DFT results

a Ge dangling bond (backed by three Ge) with N in place of the Ge near the interface of Al2O3 on Ge(001), 0.3 Å into the Ge from interface 1, the upper (001) face of Ge against Al2O3 / HSE06 hybrid DFT (remark: one site in one model; one charge is only metastable; the defect moves or rebonds away from this site; this method missed its lab check) / thermodynamic transition level ε(+2/+1) relative to the Ge valence band maximum: -0.10 eV / thermodynamic transition level ε(+2/0) relative to the Ge valence band maximum: -0.14 eV
O3≡Ge• dangling bond near the GeO2/Ge(001) interface, depth in a-GeO2 = 3.6 Å, relative to interface 2 / HISS (remark: one site in one model; the same calculation in HSE06 missed its lab check) / thermodynamic transition level ε(0/-1) relative to the Ge valence band maximum: 0.89 eV
Ge dangling bond (backed by two Ge and one O) with P in place of the Ge near the interface of HfO2 on Ge(001), 0.3 Å inside the Ge from interface 2, where its bottom (001) surface meets HfO2 / HSE06 hybrid DFT (remark: one site in one model; one charge is only metastable; includes a wider rearrangement of the stack; this method missed its lab check) / thermodynamic transition level ε(0/-2) relative to the Ge valence band maximum: 0.73 eV
Si dangling bond (backed by two O and one Ge) near the interface of SiO2 on Ge(001), depth in a-SiO2 = 1.1 Å, relative to interface 2 / TASK (remark: one site in one model; one charge is only metastable; a nearby site is lower; a lower state of another sort isn't counted; the same calculation in HSE06 missed its lab check) / thermodynamic transition level ε(+1/0) relative to the Ge valence band maximum: 0.78 eV / thermodynamic transition level ε(0/-1) relative to the Ge valence band maximum: 0.96 eV
interstitial H near the interface of pseudomorphic Ge on Si(001), 2.7 Å into the Si from interface 1, bonded to 1 Ge + 1 Si at charge +1, bonded to 1 Si at charge -1 / HISS (remark: one site in one model; a metastable level in HSE06; its depth differs with its charge; the same calculation in HSE06 missed its lab check) / thermodynamic transition level ε(+1/0) relative to the Ge valence band maximum: 0.23 eV